## SrAg5(10-10) (P6/mmm) contact to GeS(100) (Pnma)
r2SCAN+rVV10 with HSE06 band edges results
remark: this method failed a lab check: a barrier's change between two metals on one substrate
φ_Bn: 0.52 eV
φ_Bp: 1.17 eV

## ZnSe(110) (F-43m) grown on ZnGeAs2(110) (I-42d)
r2SCAN+rVV10 results
separation work: 1.27 J/m^2
shortest interatomic distance across the interface: 2.39 Å
interfacial dipole shift: -0.02 eV

## amorphous Ta0.6Nb0.4O2.5/Si3Ge stack
r²SCAN results
remark: a learned potential made the glass; this method failed its lab check
mass density of the insulator: 5.478 g/cm^3
ε_∞ of the gate dielectric: 3.893

## W(110) on Nb2O5(110) (B-type pentoxide structure)
r2SCAN+rVV10 results
remark: this method failed a lab check: a work of adhesion's change between two substrates
ideal work of separation (W_sep): 1.77 J/m^2
work of adhesion (limited to the metal's work of cohesion): 1.77 J/m^2
Young contact angle θ_Y: 123 °

## PbSe(100) (Fm-3m) grown on Ar(111) (Fm-3m)
r2SCAN+rVV10 results
separation work: 0.16 J/m^2
shortest interatomic distance across the interface: 3.95 Å
interface dipole potential step ΔV: 0.15 eV

## LaYO3(100) (Pnma) on BeTe(100) (F-43m)
r2SCAN+rVV10 with HSE06 band edges results
VBM of the film relative to the substrate: -3.33 eV
CBM of the film relative to the substrate: 0.64 eV

## In0.1875Ga0.8125N/In0.0625Al0.9375N interface, strained to GaN (0001)
HSE06 + SOC results
CBM of the second layer relative to the first layer: 1.543 eV
computed energy gap of the first layer: 2.385 eV
computed energy gap of the second layer: 4.718 eV

## amorphous Y0.7Zr0.3O1.41N0.16 on Si
dielectric-dependent PBE0 results
remark: a learned potential made the glass; this method failed its lab check
computed E_g of the dielectric: 4.841 eV

## In_Si substitutional impurity at the ZrSi(001)∥Si(111) interface, 1.95·10¹⁴ at./cm²
HSE results
remark: the contact is strongly strained; an idealized interface; the same calculation in r2SCAN failed its lab check
energy of segregation from the silicon interior to the interface: -1.08 eV
energy of segregation to the interface from within ZrSi: -1.54 eV
solute partitioning energy from silicon into ZrSi: 0.46 eV

## Hf3Al3C5(0001) (P6_3/mmc) grown on PtSb(10-10) (P6_3/mmc)
r2SCAN+rVV10 results
separation work: 2.28 J/m^2
shortest interatomic distance across the interface: 2.49 Å
contact potential difference V_CPD: -0.95 eV

## GaP(100) (F-43m) on ZnS(100) (F-43m), lattice match 2
r2SCAN+rVV10 with dielectric-dependent hybrid r2SCAN band edges results
remark: this method missed its lab check
CBM of the film relative to the substrate: -0.70 eV

## CuAl(001) (C2/m) grown on BaTiO3(100) (P4mm)
r2SCAN+rVV10 results
shortest interatomic distance across the interface: 1.85 Å
interface dipole potential step ΔV: -0.31 eV

## ScTaO4(11-1) (P2/c) grown on K2PaF7(001) (C2/c)
r2SCAN+rVV10 results
separation work: 1.23 J/m^2
shortest interatomic distance across the interface: 2.02 Å
interface dipole potential step ΔV: -0.11 eV

## Hf4CuSi4 on diamond(110)
r²SCAN results
interface energy E_int: 3.10 J/m^2

## Zn(0001) on Sc2O3(110) (bixbyite structure)
r2SCAN+rVV10 results
remark: this method failed a lab check: a work of adhesion's change between two substrates
ideal work of separation (W_sep): 0.78 J/m^2
work of adhesion (limited to the metal's work of cohesion): 0.78 J/m^2
Young contact angle θ_Y: 69 °

## interface between Ga3La and amorphous Al2O3
r2SCAN with HSE06 band edges results
remark: a learned potential made the glass; doubtful
φ_Bp: 4.987 eV